| Compound | Symmetry | Case | Theory | κ_L [W/mK] | Isotopically pure lattice thermal conductivity [W/mK] | Lattice thermal conductivity at a grain size of 100 nm [W/mK] | Thermal diffusivity of the lattice [mm²/s] | Constant-volume volumetric heat capacity ρc_v [MJ/(m³ K)] | Heat-capacity-weighted mean anharmonic linewidth relative to frequency (%) |
|---|---|---|---|---|---|---|---|---|---|
| La3FeGaS7 | P63 | at 300 K | r2SCAN meta-GGA | 0.90 | 0.91 | 0.74 | 0.54 | 1.68 | 5.7 |
| Mg2VO3 | P-3m1 | temperature: 300 K | r²SCAN+U | 31 | 33 | 20 | 9.5 | 3.26 | 0.58 |